Computed values

SrAl2P2 (space group P6_3/mmc, no. 194) by r2SCAN => elastic Debye temperature 474.1 K
TiMo2TaS8 (space group P-6m2), -0.8% uniaxial strain along [1-100] by r2SCAN+D3(BJ) => density of states within about 0.4 eV of the Fermi level 0.286 states/eV per atom, energy relative to the unstrained cell 0.761 meV/atom, uniaxial stress, positive in tension -1.491 GPa
W (space group Fd-3m), +2.25% biaxial strain in the (001) plane by MN12-SX => density of states within about 0.2 eV of the Fermi level 0.758 states/eV per atom
WZr2Mo2C5 (space group R3m, no. 160), in the WTi2Mo2C5 lattice by PBEsol => density of states within about 0.2 eV of the Fermi level 0.477 states/eV per atom
AlBNAs (space group P3m1, no. 156) by rVV10 => formation energy -0.15 eV/atom
BaSnZr2O6 (space group Amm2, no. 38) by SCAN => formation energy -3.18 eV/atom
YNi2Ge (space group P6_3/mmc, no. 194) by PET-OMat-S (machine-learned potential) => shear modulus (Hill average) 46.71 GPa, Young's modulus (Hill average) 121.4 GPa, elastic constant C11 200.0 GPa, elastic constant C12 94.16 GPa, elastic constant C13 63.03 GPa, elastic constant C33 115.6 GPa
Pt2Ni2Ge3Si (space group Pm, no. 6) by PET-OMat-S (machine-learned potential) (remark: without LO-TO splitting) => highest zone-center phonon frequency 330 cm-1
niobium(IV) sulfide (space group P-6m2, no. 187) by rSCAN => density of states within about 0.2 eV of the Fermi level 0.874 states/eV per atom, mean Fermi velocity 2.354 10⁵ m/s
Ti3Ru2Ir (space group I4/mmm), -1.2% biaxial strain in the (001) plane by CHGNet 0.3.0 (machine-learned potential) => volume 14.8 Å³/atom
La3Pb4 (space group Immm, no. 71) by r2SCAN => formation energy -0.65 eV/atom; vs experiment: La3Pb4 (phase not stated): formation enthalpy = -448.1 kJ/mol, or -0.6635 eV/atom (direct isoperibol calorimetry)
AgAlHfSe4 (space group I-4, no. 82) by PET-OMAD-S (machine-learned potential) => formation energy -0.71 eV/atom